Simulation summary

Crystal & Space group & Method & Heat of formation [eV per atom] \\
\hline
Rb2CuGaBr6 & Fm-3m & HSEsol & -1.19 \\